Simulation summary

r²SCAN run on InGaZnO₄ (amorphous, quench rate = 270 K/ps), H atom (neighbours Ga at 1.51 Å (which has 3 O); nearest O at 2.24 and 2.64 Å) at an O vacancy holding one H (charge -1; as H on metal; the missing O was bonded to 2 In and 1 Ga; nearest metals Zn at 1.7 Å, In at 2.0 Å, In at 2.5 Å, Zn at 3.0 Å and Ga at 3.5 Å) (remark: such values missed their lab check, which had only other elements; a learned potential made the glass; it may ionize in a larger cell; metals trap two of the electrons, and in HSE06 such forms are almost never as stable as charge +1) finished: quadrupole coupling C_Q of ²H = 0.096 MHz, field-gradient asymmetry η = 0.05